First-principles data

Within HSE, a zirconium substitutional on tantalum (ZrTa) in K3ScTa2O9 [P-3m1, trigonal] (1 in 6) is found to have an average DOS within approximately ±0.4 eV of the Fermi level of 0.481 states/eV per atom.

Cu3AuIn8 [P422, tetragonal] was studied in GGA-PBEsol, where its average volume per atom equals 20 Å^3/atom.